Sn3Ge4 [C2/m] | DFT (LDA) | average DOS within approximately ±0.4 eV of the Fermi level 0.073 states/eV per atom
Nb3Te4 [No. 176], point defect Pb(Nb), substituted fraction x = 1/12 | MS-B86bl | average DOS within approximately ±0.4 eV of the Fermi level 0.450 states/eV per atom
Zr3Ta5C8 [No. 12], neutral point defect Va(Zr) (site 2 of 2), 48-atom simulation cell | hybrid DFT (HSE06) | average DOS within approximately ±0.4 eV of the Fermi level 0.212 states/eV per atom
BaAg3In [No. 107] | DFT (r2SCAN) | average DOS within approximately ±0.4 eV of the Fermi level 0.460 states/eV per atom
ScZr4N4 [No. 87], point defect P(N), substituted fraction x = 1/16 | DFT (r2SCAN) | average DOS within approximately ±0.4 eV of the Fermi level 0.359 states/eV per atom
AsP3 [R3m], Si substituting for As, 1 in 16 | r2SCAN+D3(BJ) | average DOS within approximately ±0.4 eV of the Fermi level 0.140 states/eV per atom
Ba2Au3Si [No. 25], point defect Ag(Au) (next to 2 Si), substituted fraction x = 1/12 | DFT (r2SCAN) | average DOS within approximately ±0.4 eV of the Fermi level 0.527 states/eV per atom
alpha-elemental tin [No. 227], point defect C(Sn), substituted fraction x = 1/32 | DFT (r2SCAN) | average DOS within approximately ±0.4 eV of the Fermi level 0.101 states/eV per atom
Y2Pt3AuAl4 [No. 115], neutral point defect Va(Al) (site 1 of 3), 30-atom simulation cell | hybrid DFT (HSE06) | average DOS within approximately ±0.4 eV of the Fermi level 0.461 states/eV per atom
Y3Rh8Ga [No. 8] | hybrid DFT (HSE06) | average DOS within approximately ±0.4 eV of the Fermi level 0.657 states/eV per atom
Ca2Cu4Zn3Al [No. 115], point defect Pb(Al), substituted fraction x = 1/4 | DFT (PBEsol) | average DOS within approximately ±0.4 eV of the Fermi level 0.449 states/eV per atom
W3Ni2Al3 [No. 189] | DFT (PBEsol) | average DOS within approximately ±0.4 eV of the Fermi level 0.829 states/eV per atom
Ca4La [No. 166], neutral point defect Va(Ca) (next to 12 Ca), 35-atom simulation cell | DFT (PBEsol) | average DOS within approximately ±0.4 eV of the Fermi level 1.395 states/eV per atom
Ti3Au2In [No. 123], neutral point defect Ti(In), 24-atom simulation cell | TASK | average DOS within approximately ±0.4 eV of the Fermi level 0.660 states/eV per atom | spin polarization near the Fermi level 17.00 % | largest atomic spin magnetic moment 1.282 μB
YB2C [No. 55], point defect P(B) (next to 1 B and 2 C), substituted fraction x = 1/16 | hybrid DFT (HSE06) | average DOS within approximately ±0.4 eV of the Fermi level 0.184 states/eV per atom
Mg14AlSn [Amm2], neutral Al-on-Mg antisite (site 2 of 7), 32-atom cell | WC (remark: doubtful) | average DOS within approximately ±0.4 eV of the Fermi level 0.392 states/eV per atom
BaSr2Pd [No. 63] | MS1 | average DOS within approximately ±0.4 eV of the Fermi level 0.724 states/eV per atom
Zr2Nb3Fe [No. 166] | r2SCAN+rVV10 | average DOS within approximately ±0.4 eV of the Fermi level 0.850 states/eV per atom
PdAuSn4 [P4/mmm], Cd substituting for Sn, 6.25% Cd | DFT (PBEsol) | average DOS within approximately ±0.4 eV of the Fermi level 0.410 states/eV per atom
HfZrIr4Zn2 [No. 119] | DFT (PBEsol) | average DOS within approximately ±0.4 eV of the Fermi level 0.330 states/eV per atom
ScZr4Ni5Sn5 [No. 160], neutral point defect Va(Sn) (site 3 of 5), 45-atom simulation cell | DFT (r2SCAN) (remark: doubtful: the average over energy may be far from the value at the Fermi level itself, and can even change the other way) | average DOS within approximately ±0.4 eV of the Fermi level 0.399 states/eV per atom
TiV2Ru [No. 216], neutral antisite vanadium on the Ti sublattice, 32-atom simulation cell | DFT (r2SCAN) | average DOS within approximately ±0.4 eV of the Fermi level 1.106 states/eV per atom
NbS2, Se substituting for S in a sheet, 1 in 24 | DFT (LDA) | average DOS within approximately ±0.4 eV of the Fermi level 0.347 states/eV per atom
MgTi3Co4 [No. 166], point defect Pd(Co) (next to 6 Co, 1 Mg and 7 Ti), substituted fraction x = 1/16 | DFT (PBEsol) | average DOS within approximately ±0.4 eV of the Fermi level 0.807 states/eV per atom | spin polarization near the Fermi level 16.03 % | total spin moment ms of the cell 6.941 μB | largest atomic spin magnetic moment 0.682 μB
Y3Pd2Ga [No. 123], point defect Ti(Y) (8-fold site), substituted fraction x = 1/12 | HISS | average DOS within approximately ±0.4 eV of the Fermi level 0.479 states/eV per atom
BiGaSnTe [R3m], neutral Bi-on-Ga antisite, 28-atom cell | rVV10 | average DOS within approximately ±0.4 eV of the Fermi level 0.170 states/eV per atom
Pt2Cu3 [No. 84] | OFR2 | average DOS within approximately ±0.4 eV of the Fermi level 0.644 states/eV per atom
Zr6TiC7 [No. 166], neutral point defect N(i), 42-atom simulation cell | DFT (LDA) | average DOS within approximately ±0.4 eV of the Fermi level 0.216 states/eV per atom
Ba2Sr3Al5Sn [No. 187], point defect Cd(Al) (3-fold site), substituted fraction x = 1/20 | DFT (LDA) (remark: doubtful) | average DOS within approximately ±0.4 eV of the Fermi level 0.433 states/eV per atom
Sr2Ir3AgSn4 [No. 115], neutral point defect Va(Sn) (site 2 of 3), 30-atom simulation cell | DFT (r2SCAN) | average DOS within approximately ±0.4 eV of the Fermi level 0.586 states/eV per atom
GeSi4C4Sn [No. 8] | hybrid DFT (HSE06) | average DOS within approximately ±0.4 eV of the Fermi level 0.080 states/eV per atom
ScPt2Ag [No. 139], point defect Zr(Sc), substituted fraction x = 1/8 | DFT (r2SCAN) | average DOS within approximately ±0.4 eV of the Fermi level 0.333 states/eV per atom